DFT results

compound & symmetry & case & theory & remark & isotropic ²⁷Al hyperfine coupling a [MHz] & axial ²⁷Al hyperfine coupling b (A∥ = a + 2b) [MHz] \\
\hline
wurtzite AlN & P6$_{3}$mc, no. 186 & Al monovacancy neighboring a Si-for-Al substitution, charge +1, spin 3/2, about C1 symmetry, nucleus: Al with 4 N at 1.87 to 1.92 Å, 5.05 Å from the atom with the most spin & hybrid DFT (HSE06) & the ground state is unsure; the isotropic part lacks core polarization & -10.2 & 0.41 \\
alpha-Al2O3 & R-3c & Co on Al's site, charge -1, spin 3/2, about C3 symmetry, nucleus: Al with 6 O at 1.89 to 1.93 Å, 2.7 Å from the atom with the most spin & DD-PBE0 on HSE06 geometries & the isotropic part lacks core polarization & -0.24 & 0.95 \\